Calculated properties

compound & space group & system & theory & remark & isotropic part of the nitrogen-14 hyperfine tensor [MHz] & axial part b of the ¹⁴N hyperfine interaction (A∥ = a$_{iso}$ + 2b) [MHz] \\
\hline
wurtzite aluminum nitride & #186 & $\mathrm{Li_{Al}}$-$\mathrm{Zn_{Al}}$, charge 0, spin 3/2, about Cs symmetry, nucleus: N with 3 Al at 1.89 to 1.92 Å and 1 Li at 2.13 Å, with the most spin, mean of 2 alike & r2SCAN on HSE06 geometries & in a test radical the isotropic part was over 25% off the all-electron value & 13.0 & 10.8 \\